Calculated properties

Mg5 Sr1 (P6/mmm) by LDA -> lowest zone-center optical phonon frequency (negative if imaginary) 25.56 1/cm
Al1 Ba1 Cu1 Zn1 (R3m) by SevenNet-0 (machine-learned potential) -> lowest zone-center optical phonon frequency (negative if imaginary) 60.38 1/cm
Ba1 Se3 (Cmcm) by LDA -> lowest zone-center optical phonon frequency (negative if imaginary) 41.87 1/cm
Cs1 Lu1 S1 Se1 (R3m) by PET-OMAD-S (machine-learned potential) -> lowest zone-center optical phonon frequency (negative if imaginary) 55.69 1/cm, average κL at 300 K 2.536 W/(m·K), 300 K lattice thermal conductivity (LTC) transverse to the c axis 2.815 W/(m·K), c-axis κ_lat at 300 K 1.979 W/(m·K), orientation-averaged phonon thermal conductivity at 300 K for isotopically pure material 2.542 W/(m·K)
TaN2F4 (P-1), on the lattice of VN2F4 by r2SCAN+D3(BJ) -> lowest zone-center optical phonon frequency (negative if imaginary) 35.64 1/cm
Cs1 N2 V1 (Fd3̄m) by PET-OMat-S (machine-learned potential) -> lowest zone-center optical phonon frequency (negative if imaginary) 86.89 1/cm
Al5 As1 N2 Sb2 (Cm) by PET-MAD-S 1.6 (machine-learned potential) -> lowest zone-center optical phonon frequency (negative if imaginary) 71.42 1/cm
C1 Ge4 Sn1 (I4̄m2), pressure: 2 GPa by PBEsol -> lowest zone-center optical phonon frequency (negative if imaginary) 42.07 1/cm
Mo1 P2 (Cmc2₁), -1.5% strain along the [100] axis, no transverse cell relaxation by HSE06 -> lowest zone-center optical phonon frequency (negative if imaginary) 228.0 1/cm
Cr3 Fe1 Mo2 (R3̄m), -1.5% [112̄0] uniaxial strain by PBEsol -> lowest zone-center optical phonon frequency (negative if imaginary) 134.3 1/cm
Al2 N1 P1 (R3m) by PET-OMat-S (machine-learned potential) -> lowest zone-center optical phonon frequency (negative if imaginary) 156.6 1/cm
S4 Sn1 Zn2 (I4̄), cell parameters taken from Zn₂SnSe₄ by r2SCAN -> lowest zone-center optical phonon frequency (negative if imaginary) 91.99 1/cm, orientationally averaged electronic relative permittivity εr,∞ 5.410, long-wavelength index of refraction (isotropic average) 2.326
Pt3Rh (Pm-3m) by r2SCAN -> lowest zone-center optical phonon frequency (negative if imaginary) 126.2 1/cm, λ 0.585, electron mean free path (EMFP) at 300 K 4.507 nm
B7N2P4As (R3m) by r2SCAN -> lowest zone-center optical phonon frequency (negative if imaginary) 102.5 1/cm
Au8 Cr1 (I4/mmm) by MACE-MPA-0 (machine-learned potential) -> lowest zone-center optical phonon frequency (negative if imaginary) 58.46 1/cm
Bi1 Cd1 Cl1 O2 (P2₁/m) by r2SCAN -> lowest zone-center optical phonon frequency (negative if imaginary) 67.67 1/cm, orientationally averaged electronic relative permittivity εr,∞ 4.382, long-wavelength index of refraction (isotropic average) 2.093
Cd2GeSiAs4 (I-4) by LDA -> lowest zone-center optical phonon frequency (negative if imaginary) 45.81 1/cm
BaSnF4 (Amm2) by PET-MAD-S 1.6 (machine-learned potential) -> lowest zone-center optical phonon frequency (negative if imaginary) 94.11 1/cm
LiNbPtCd (F-43m) by PBEsol -> lowest zone-center optical phonon frequency (negative if imaginary) 166.1 1/cm, linear birefringence (e-ray index minus o-ray index) 0.000
La1 O6 Pt1 Sb1 (P312), (0001) biaxial strain, ε = +0.8% by PBEsol -> lowest zone-center optical phonon frequency (negative if imaginary) 116.1 1/cm, orientationally averaged electronic relative permittivity εr,∞ 5.035, long-wavelength index of refraction (isotropic average) 2.244, linear birefringence (e-ray index minus o-ray index) -0.256
As1 Ga8 P7 (R3m) by PBEsol -> lowest zone-center optical phonon frequency (negative if imaginary) 38.07 1/cm, average κL at 300 K 43.96 W/(m·K), 300 K lattice thermal conductivity (LTC) transverse to the c axis 49.80 W/(m·K), c-axis κ_lat at 300 K 32.28 W/(m·K), orientation-averaged phonon thermal conductivity at 300 K for isotopically pure material 46.34 W/(m·K)
MoCo (Pmma) by HSE06 -> lowest zone-center optical phonon frequency (negative if imaginary) 45.86 1/cm
Hg1 Mg5 O6 (P3̄m1) by PET-OMAD-S (machine-learned potential) -> lowest zone-center optical phonon frequency (negative if imaginary) 29.20 1/cm
PtNi2Al3 (P4/mmm) by HSE06 -> lowest zone-center optical phonon frequency (negative if imaginary) 85.63 1/cm
In4 N4 S1 Zn1 (R3m), (0001) biaxial strain, ε = +1% by PBEsol -> lowest zone-center optical phonon frequency (negative if imaginary) 43.00 1/cm
Ca2 N2 Pd1 Pt1 (Pmmm) by PBEsol -> lowest zone-center optical phonon frequency (negative if imaginary) 72.53 1/cm
As1 Ba1 Ru1 (P4/nmm), (001) biaxial strain, ε = -1% by PBEsol -> lowest zone-center optical phonon frequency (negative if imaginary) 64.42 1/cm
laitakarite (Bi₄Se₃) by MACE-MPA-0+D3(BJ) (machine-learned potential) -> lowest zone-center optical phonon frequency (negative if imaginary) 34.73 1/cm
Cu1 O2 S1 Si1 (Pmc2₁), pressure: 2 GPa by r2SCAN+D3(BJ) -> lowest zone-center optical phonon frequency (negative if imaginary) 68.42 1/cm
B3 In2 P5 (Imm2) by PET-OMAD-S (machine-learned potential) -> lowest zone-center optical phonon frequency (negative if imaginary) 49.89 1/cm
spinel Ni₂GeO₄, pressure: 4 GPa by r2SCAN -> lowest zone-center optical phonon frequency (negative if imaginary) 170.8 1/cm
In1 Lu1 Mg2 Y2 (P3̄m1), (0001) biaxial strain, ε = -0.75% by HSE06 -> lowest zone-center optical phonon frequency (negative if imaginary) 79.81 1/cm